At the r2SCAN meta-GGA level, W substituting for Al at the Σ3 (112)[1$\bar{1}$0] symmetric tilt grain boundary in IrAl with the CsCl structure (one impurity atom per 0.88 nm²) (remark: not checked against measurements) shows an impurity segregation energy at the most favourable site with respect to a substitutional lattice site in bulk IrAl (negative = exothermic) of -1.53 eV.

At the DFT (PBEsol) level, Al substituting for Ir at the metastable form of the coincidence interface of IrAl(110) with O-terminated α-quartz SiO2(0001) (one antisite atom per 1.27 nm², matched at 10:6 surface cells, rotated by 0°, SiO2 strained by 1.4% and -0.6%) (remark: not checked against measurements; an idealized interface, with no sites tried inside the SiO2; the partner has distorted; the clean interface may be only metastable) shows an impurity segregation energy at the most favourable site with respect to a substitutional lattice site in bulk IrAl (negative = exothermic) of -5.29 eV.